Au₃Ge in Pm3̄m
functional: PBEsol
average volume per atom: 17 Å³ per atom